Computed values

Crystal, Space group, System, Theory, Remark, Substitution energy [eV]
intermetallic La₄Pt, #87, "Pt-site Ag, substitution level 1/5", SOGGA, -, 1.49
anti-CdI2-type dititanium oxide, #164, "O-site P, substitution level 1/9", LDA, doubtful: it includes the strain energy of another functional's geometry, 5.44
Mg3Nb6O11, P-3m1, "Sc substituting for Mg (4-fold site), 1 in 6", HSE06, doubtful: it includes the strain energy of another functional's geometry, -0.74
intermetallic Nb₅Al, #12, "Al-site Ga, substitution level 1/4", MACE-MPA-0 (machine-learned potential), -, -0.11
titanium tantalum vanadium carbide Ti₄TaV₃C₄, #160, "Ti-site Zr (site 2 of 2), substitution level 1/8", SevenNet-l3i5 (machine-learned potential), -, 0.28
intermetallic FeAl₆, #63, "Al-site Sc (site 2 of 3), substitution level 1/24", MACE-MPA-0 (machine-learned potential), -, -0.47
intermetallic Ba₅Ga₅Sn, #187, "Sn-site Pb, substitution level 1/4", PBEsol, -, 0.21
V4In2CN, P-3m1, "O substituting for C, 1 in 4", HSE06, -, -1.94
2H-WS2, P63/mmc, "Si substituting for W, 1 in 8", r2SCAN+D3(BJ), -, 4.27
V2Pd9Al, P4/mmm, "W substituting for V, 1 in 8", PBEsol, -, 0.77
Ga₂S₂Te, #109, "Ga-site Co, substitution level 1/16", r2SCAN, -, 1.86
intermetallic TiFe₄In, #216, "Ti-site W, substitution level 1/4", r2SCAN, doubtful, 1.66
La2Zn4SnGe3, C222, "Si substituting for Ge (4-fold site), 1 in 9", optPBE-vdW, doubtful: it includes the strain energy of another functional's geometry, 0.35
NbB2, P-3m1, "Cl substituting for B, 1 in 36", MACE-MPA-0 (machine-learned potential), -, 6.15
antifluorite magnesium germanide, -, "Mg-site Sn, substitution level 1/32", SevenNet-0+D3(BJ) (machine-learned potential), -, 0.78
ilmenite-type MgGeO3, R-3, "Te substituting for Mg, 1 in 8", r2SCAN, -, 9.54
CuO (copper(II) oxide), #131, "Cu-site Te, substitution level 1/16", PBEsol, -, 0.61
intermetallic MgTiGa₂, #123, "Mg-site Al, substitution level 1/8", r2SCAN, doubtful, -0.14
strontium palladium copper germanide Sr₂Pd₄CuGe₃, #21, "Pd-site Fe (site 2 of 3), substitution level 1/12", PBEsol, -, 1.08
Al₆P₂As₃Sb, #156, "As-site Ge (site 3 of 3), substitution level 1/9", r2SCAN, -, 1.87
Ni₂Ge (dinickel germanide), #194, "Ni-site Pt (14-fold site), substitution level 1/24", r2SCAN+rVV10, -, 0.06
Fe3Al2Si3, P-1, "W substituting for Fe (8-fold site), 1 in 12", r2SCAN, -, 0.82
Hf₃Rh₂PdGaAl₂, #8, "Rh-site Mn, substitution level 1/6", r2SCAN, -, 2.24
scandium telluride Sc₃Te₄, #2, "Te-site Se (4-fold site), substitution level 1/20", PBEsol, -, -0.72